First-principles data

Formula	Space group	Case	Method	Remark	Result	observed
N2TiZr2(010) slab	#12	6.9 Å thick layer	HSE	-	work function Φ 3.3 eV	-
GaInS3	#169	-	MACE-MPA-0 (machine-learned potential)	-	E_f -0.6 eV per atom	-
BaNbO6PbTi	#139	-	r²SCAN	-	density 7.381 g/cm³; average nearest-neighbor distance 2.160 Å; cell length a 5.697 Å; cell parameter along the c axis 16.12 Å; average distance from Pb to its 12 nearest neighbors 2.856 Å; average distance from Ba to its 12 nearest neighbors 2.847 Å	-
MoW6(100) slab	#139	7.9 Å thick layer	TASK	-	mean density of states in a window of roughly ±0.2 eV centred on EF 0.921 states/eV per atom	-
mercury selenide (HgSe)	#62	atomically thin sheet, number of layers: 2	rVV10	-	ionisation energy 5.3 eV	HgSe (F-43m): ionisation energy = 5.8 eV (photoelectric threshold)
CoGe2Pt	#11	Fe_Co defect, 1/8 substitution	HSE	-	substitution energy 1.2 eV	-
GeTaTi2	#123	Pb_Ge defect, 1/8 substitution	optB88-vdW	doubtful: it includes the strain energy of another functional's geometry	substitution energy 1.9 eV	-
Mo5V4(110) slab	#12	3.7 Å thick layer	GGA-PBEsol	-	mean density of states in a window of roughly ±0.2 eV centred on EF 1.252 states/eV per atom	-
Pd5Au6	C2/m	Cd substituting for Pd (next to 6 Au and 6 Pd), 1 in 15	HSE	-	mean density of states in a window of roughly ±0.4 eV centred on EF 0.336 states/eV per atom	-
K4O4Th(010) slab	#12	7.5 Å thick layer	HSE	-	ionisation energy 3.4 eV	-
Ba2NbO6Ti	#225	-	PBEsol+DMFT	-	largest local d moment surviving at long times in the paramagnet 0.167 μB; maximum instantaneous local moment of a d shell 1.424 μB	-
SrPbSe2	P4/mmm	(110) surface, 15.4 Å film	HSE	-	average nearest-neighbor distance 3.033 Å; vertical distance between the film's topmost and bottommost nuclei 12.45 Å; minimum nearest-neighbour distance 2.919 Å	-
Mn5Fe3Co4Si4	P-43m	-	GGA-PBEsol	doubtful	net magnetic moment μ 0.9 Bohr magnetons per atom	-
S2TeZn3(11-20) slab	#156	5.9 Å thick layer	GGA-PBEsol	-	ionisation energy 5.6 eV	-
AgSbTe2	C2/m	(010) surface, 8.6 Å film	GGA-PBEsol	doubtful: the gap is so narrow that the bands may be crossed or inverted	calculated lowest direct bandgap 0.502 eV	-
BCl2H8InNa4O8	#115	-	GGA-PBEsol	-	electron effective mass m* 0.51 m_e	-
Cu5Sc4Zr	#123	neutral Sc_Zr defect, 40-atom simulation cell	GGA-PBEsol	-	mean density of states in a window of roughly ±0.4 eV centred on EF 0.900 states/eV per atom	-
Ag8In(001) slab	#139	8.3 Å thick layer	PET-OMat-S (machine-learned potential)	-	specific surface energy 0.8 J m-2	-
Cl12CoSc7	#148	Ca_Sc defect (next to 5 Cl and 1 Co), 1/14 substitution	r²SCAN	-	cell spin magnetic moment 1 μB; maximum atom-resolved spin moment 0.209 μB	-
Bi2Cs3K2Rb	#156	neutral v_Bi defect (next to 5 Cs, 3 K and 3 Rb), 32-atom simulation cell	r²SCAN	-	avg. 1NN radial relaxation around the defect (+ outward, − inward) 0.164 Å; maximum host-atom displacement 0.352 Å	-
T2-B2SiTa5	-	neutral B_Si defect, 32-atom simulation cell	r²SCAN	-	mean density of states in a window of roughly ±0.4 eV centred on EF 0.360 states/eV per atom	-
cristobalite-type germanium dioxide	#92	Fe_Ge defect, 1/8 substitution	r²SCAN	-	substitution energy 2.3 eV	-
Ag7Cu	#123	-	SG4	-	mean density of states in a window of roughly ±0.4 eV centred on EF 0.281 states/eV per atom	-
CSi6	#160	neutral v_Si defect (site 10 of 12), 42-atom simulation cell	GGA-PBEsol	-	mean density of states in a window of roughly ±0.4 eV centred on EF 0.206 states/eV per atom	-
Ca2YZn3(110) slab	#123	5.0 Å thick layer	GGA-PBEsol	-	work function Φ 3.1 eV	-
Al3HfNi4	#123	neutral v_Hf defect, 32-atom simulation cell	MS0	-	mean density of states in a window of roughly ±0.4 eV centred on EF 0.567 states/eV per atom	-
AgCu7(100) slab	#139	5.5 Å thick layer	EAM (force field)	-	specific surface energy 1.2 J m-2	-
S3SeSnZr	#1	-	HSE	-	mean density of states in a window of roughly ±0.4 eV centred on EF 0.042 states/eV per atom	-
Cu2Zn3(010) slab	#43	9.2 Å thick layer	r²SCAN	-	specific surface energy 1.4 J m-2	-
Co2PtTe4	#227	neutral Te_i defect, 28-atom simulation cell	r²SCAN	-	mean density of states in a window of roughly ±0.4 eV centred on EF 0.389 states/eV per atom	-
ScIn2N3	Immm	Hg substituting for In, 1 in 10	r²SCAN	-	cell length a 3.270 Å; unit-cell edge length b 4.661 Å; cell parameter along the c axis 9.715 Å; doped-site bond distance d_avg, averaged over the 6 nearest neighbours 2.416 Å; per-atom volume change ΔV/V0 0.866 %	-
IrNi5Zn4(101) slab	#123	10.4 Å thick layer	vdW-DF2	-	mean density of states in a window of roughly ±0.2 eV centred on EF 0.757 states/eV per atom	-